BaCa2Ga2Al3 in P63/mmc by DFT (r2SCAN) => Bader volume averaged over Ba sites 28.9 Å^3, Bader volume averaged over Ca sites 15.3 Å^3, Bader volume averaged over Ga sites 34.8 Å^3, Bader volume averaged over Al sites 21.7 Å^3
C6H14Cl4N4 in Pnnm by r2SCAN+rVV10 => bulk modulus B0 26 GPa
Zr6CoNi in I4/mmm by DFT (r2SCAN) => 4d-projected electron count per Zr site in the occupied bands 3.2, occupied Zr 4d band centre relative to EF -1.58 eV, 3d-projected electron count per Co site in the occupied bands 7.8, occupied Co 3d band centre relative to EF -2.33 eV, 3d-projected electron count per Ni site in the occupied bands 8.8, occupied Ni 3d band centre relative to EF -2.25 eV
Ba2Au3SnGe4 in P-4m2 by DFT (r2SCAN) => mean ε2 over 800–2500 nm (interband only, no Drude term) 39
Mg2WMoN4 in P-6m2 by DFT (r2SCAN) => energy separation between the two highest valence bands 0.76 eV
SrNiF5 in P212121 by r2SCAN+U => width of the fully spin-polarized energy window below the VBM 0.98 eV, opposite-spin CBM relative to the overall CBM 1.53 eV
Y5Ge2Sb in I4/mcm by DFT (r2SCAN) => site-resolved magnetic moment (Ge) -0.04 μ_B, site-resolved magnetic moment (Sb) -0.05 μ_B
YCu5Ga2 in Immm by DFT (r2SCAN) => ΔHf -0.22 eV per atom